DFT results

Q: What does RPBE//r2SCAN+rVV10 give for the reaction 1/2 O2(g) → O(surface) on ruthenium (10-10) surface, bare before adsorption, with 2.2 × 10¹⁴ O atoms/cm² adsorbed (0.92 nm² slab cell) (remark: r2SCAN+rVV10 missed its lab check; r2SCAN+rVV10's magnetism here may be an artefact)?
A: The mean reaction energy (from zero up to this coverage) is -2.41 eV and the mean reaction energy (from 1.1 per nm² up to this coverage) is -2.44 eV.

Q: What does HSE06 on r2SCAN geometries give for an O atom (bonded to 2 In and 2 Zn; to 2 In and 1 Zn without the defect; 3.52 Å from the defect) at an O vacancy (charge +2; the missing O was bonded to 3 In and 1 Zn; nearest metals In at 2.4 Å, In at 2.6 Å, Zn at 2.8 Å, In at 3.2 Å and Zn at 3.3 Å) in amorphous InGaZnO4 of low density (5.24 g/cm³) (remark: such values missed their lab check; a learned potential made the glass; includes a lasting rearrangement of the glass)?
A: The quadrupole coupling C_Q of ¹⁷O is 2.16 MHz.

Q: What does r²SCAN give for the asymmetric 27.8° grain boundary (2 -8 7)/(-10 4 1) (Σ13) in bcc W?
A: The excess volume per area is 0.26 Å and the shortest W-W distance is 2.48 Å.

Task: estimate the HSE06+rVV10 on r2SCAN+rVV10 geometries result for free-standing monolayer 1T-HfSe2 with one Se vacancy in the upper face (simulation cell: periodic layer of 47 atoms).
Answer: highest filled level relative to the vacuum (upper face) -5.04 eV and lowest empty level relative to the vacuum (upper face) -4.71 eV

Q: What does GGA-PBEsol give for Ir_3 on clean Ti-terminated TiN(111) (lowest-lying isomer found, unreacted with the support) (remark: the same calculation in r2SCAN+rVV10 missed its lab check; includes a change of the slab's own moment; the slab's magnetism may be an artefact)?
A: The energy per atom relative to the bulk metal is -0.33 eV and the binding energy per atom against free atoms (positive if bound) is 8.70 eV.

Task: estimate the r2SCAN+rVV10//rev-vdW-DF2 result for an adlayer of NH on Si-terminated CoSi2(111) (1.12 nm² cell) (remark: not checked against measurements; the surface itself rearranges; at best metastable in rev-vdW-DF2; lies above a mixture of thinner and denser layers in rev-vdW-DF2).
Answer: mean formation energy per adsorbate (13.5 per nm², against NH3(g) and H2(g)) 0.12 eV

Q: What does scalar-relativistic r2SCAN give for the Tc–Pd pair (neutral atoms, isolated) (spin treatment: unrestricted, state: lowest found)?
A: The net number of unpaired spins (1.4 Å apart) is 1, the net number of unpaired spins (1.5 Å apart) is 1, the net number of unpaired spins (1.6 Å apart) is 3, the net number of unpaired spins (1.8 Å apart) is 5, the net number of unpaired spins (2 Å apart) is 5 and the net number of unpaired spins (2.2 Å apart) is 5.

Task: estimate the PBE0-D3(BJ)//ωB97X-D3(BJ) result for the gas-phase dissociative ionization e⁻ + VO(OiPr) → V(OiPr)⁺ + O + 2 e⁻ (remark: not checked against measurements).
Answer: thermochemical threshold energy at 0 K 12.53 eV

Task: estimate the r²SCAN result for Hf0.5Zr0.5O2 (polar orthorhombic Pca2₁) doped with La on 6.25% of the cation sublattice and charge-balanced by vacancies on 1.56% of O sites ((111) thin film, in-plane biaxial strain +2%, one Hf15Zr15La2O63 quasirandom supercell, homogeneous ferroelectric switching with the path passing through the tetragonal polymorph) (remark: not checked against measurements; the tetragonal structure is distorted).
Answer: switching barrier 39.3 meV per formula unit, energy of the reversed state relative to the start, with the dopants left in place 31.8 meV per formula unit and spontaneous polarization (half the charge switched along c) 39.1 μC/cm²

Task: estimate the r²SCAN result for an O atom (bonded to 3 Ga; 2.40 Å from the defect) at an O vacancy holding one H (charge -1; as H on metal; the missing O was bonded to 3 Ga; nearest metals Ga at 1.6 Å, Ga at 1.6 Å, Ga at 2.1 Å, Ga at 3.3 Å and Ga at 3.4 Å) in Ga2O3 with an amorphous structure (remark: such values missed their lab check; a learned potential made the glass; metals trap two of the electrons, and in HSE06 such forms are almost never as stable as charge +1).
Answer: quadrupole coupling C_Q of ¹⁷O 5.88 MHz and field-gradient asymmetry η 0.22

Q: What does rev-vdW-DF2//r2SCAN+rVV10 give for the reaction SiH2(g) + NH2* → NH(SiH3)* (insertion in a surface bond) at a surface Ga atom on H/GaN(0001), with the reaction site excluded from the H coverage (H-covered to 0.75 monolayer, next to an H-covered Ga, 1.05 nm² periodic surface cell) (remark: not checked against measurements; a higher saddle may lie on the way; a structure isn't fully relaxed; the surface rearranged as it relaxed)?
A: The transition-state energy (relative to the separated reactants) is -0.59 eV.

Q: What does RPBE//rev-vdW-DF2 give for the decomposition of surface-bound SiBr3CH3 to surface-bound SiBr3 and CH3 on silicon-terminated NbSi2(10-12) (remark: only an estimate, as no saddle converged; further bonds break past the saddle)?
A: The energy of the transition state relative to the gas-phase reactant is 2.19 eV.

Task: estimate the LDA result for wurtzite GaN alloyed with Lu at 50% of the cation sites (fully relaxed Ga24Lu24N48 supercell, one special quasi-random structure) (remark: the same calculation in r2SCAN+rVV10 missed its lab check).
Answer: optical permittivity perpendicular to c 6.39 and optical permittivity along c 6.65

Q: What does PBE0-D3(BJ)//ωB97X-D3(BJ) give for the dissociative (e,2e) reaction of gas-phase WCl3Br2 leading to neutral WCl3Br and the Br⁺ ion (remark: not checked against measurements)?
A: The thermochemical threshold energy at 0 K is 13.89 eV.

Q: What does harmonic transition-state theory on r2SCAN+rVV10//rev-vdW-DF2 give for the reaction AlH3Cl* + TiCl3* → TiHCl3* + AlH2Cl* on Al-terminated Al3Ti(110) (remark: the same calculation in rev-vdW-DF2 missed its lab check on barriers; the saddle is only one stage's, and another may be higher; DFT didn't follow the whole path)?
A: The log10 of the backward rate constant in s⁻¹ (300 °C, per site at unit coverages) is 3.4.

Q: What does detailed balance with unit sticking on optB88-vdW//rev-vdW-DF2 give for atomic Br adsorbed on Si-terminated C49-TiSi2(021) (axes a < c < b) (remark: the same calculation in rev-vdW-DF2 missed its lab check on binding energies)?
A: The log10 of the desorption rate constant in s⁻¹ (200 °C) is -19.9, the log10 of the desorption rate constant in s⁻¹ (300 °C) is -14.0 and the log10 of the desorption rate constant in s⁻¹ (400 °C) is -9.8.

Q: What does r2SCAN+rVV10 give for an unsupported 5-cation-layer (111) slab cleaved from ferroelectric o-Hf0.5Zr0.5O2 (Pca21) (polar axis c, Hf and Zr in alternate planes, with 1 × (O replaced by N on the positive face and H⁺ added on the negative face) per 45 Å² cell) (remark: not checked against measurements; sensitive to the arrangement of H)?
A: The vacuum level at the polarization's positive face minus that at its negative face is 0.71 eV and the change in ionisation energy from the bare film (from the bulk band edge, mean of both faces) is -0.54 eV.

Q: What does r²SCAN give for In substituting for Zn at an intrinsic stacking fault (ISF) on (111) in Se1 Zn1 [F-43m, #216] (in the q = +1 charge state) (remark: not checked against measurements)?
A: The segregation energy (on the site nearest the fault plane, negative if bound, from the side of the polar fault on which the guest's energy is lower) is -0.015 eV.

Task: estimate the r2SCAN with half a core hole result for an O atom (neighbours In at 2.05 Å (which has 5 O), In at 2.11 Å (6 O), In at 2.15 Å (6 O)) in amorphous indium gallium oxide with an atomic In:Ga ratio of 3:1 (undefected host, quenched structure no. 1, broadening width 1 eV, energies corrected to reproduce the experimental peak in ZnO) (remark: such values missed their lab check; a learned potential made the glass).
Answer: onset of the O K-edge absorption (where the cross-section reaches 0.25 Mb) 531.47 eV, centroid of the O K-edge absorption (over 528 to 548 eV) 538.33 eV, peak energy of the O K-edge absorption (1st of 3 peaks) 533.6 eV, peak energy of the O K-edge absorption (2nd of 3 peaks) 536.8 eV and peak energy of the O K-edge absorption (3rd of 3 peaks) 539.2 eV

Q: What does ωB97M(2)//PBE0-D3(BJ) give for the gas-phase reaction C2H4 → CH2CH + H?
A: The reaction enthalpy at 298 K is 464.5 kJ/mol.

Task: estimate the rev-vdW-DF2 result for the reaction cyclo[C(CHC)CCCHCHCH]* + O* → cyclo[C(CC)CCCHCHCH]* + OH* on Mo(321).
Answer: C-H distance in the transition state (breaking bond) 1.58 Å, H-O distance in the transition state (forming bond) 1.25 Å, magnitude of the transition state's imaginary frequency (rigid slab) 1638 cm-1, net Bader charge on the adsorbate in the transition state -3.23 e and zero-point correction to the forward barrier -0.13 eV

Task: estimate the transition-state theory on rev-vdW-DF2//r2SCAN+rVV10 result for the reaction OH* + BuPO3H2 → O2P(OH)Bu* + H2O (BuPO3H2 = butylphosphonic acid) on methylated amorphous SiO2 (a model of SiOCH), with 2.8 Si-CH3 and 1.4 OH per nm² (1.45 nm² cell, gas at 10 Pa) (remark: not checked against measurements; one patch of a glass that a learned potential made; the slab may have a lower form).
Answer: Arrhenius activation energy of desorption of the gaseous product (250 °C) 0.34 eV and log10 of the rate constant of desorption of the gaseous product in s⁻¹ (250 °C) 11.9

Q: What does r2SCAN+rVV10 give for SiH4 on Cl-terminated Si(111), all top-layer Si dangling bonds capped by Cl (molecularly adsorbed at 0.87 per nm²)?
A: The shortest nonbonded distance from adsorbate Si to surface Cl is 3.91 Å and the largest change in Si-H bond length on adsorption is 0.001 Å.

Q: What does transition-state theory on RPBE with PBEsol's prefactor give for a single Ir adatom at a B-type step on Ir(111) with 50% Mn in the edge row, at every other site (remark: the same calculation in r2SCAN+rVV10 missed its lab check on barriers; the adatom is metastable, as it's lower once it enters or rearranges the surface; the added element's arrangement is assumed; the prefactor is assumed, and may be tenfold off)?
A: The rate per path of hopping along the step's foot (25 °C) is 2.1 s⁻¹, the rate per path of hopping along the step's foot (100 °C) is 570 s⁻¹, the rate per path of hopping along the step's foot (250 °C) is 330000 s⁻¹ and the rate per path of hopping along the step's foot (400 °C) is 1.1e+07 s⁻¹.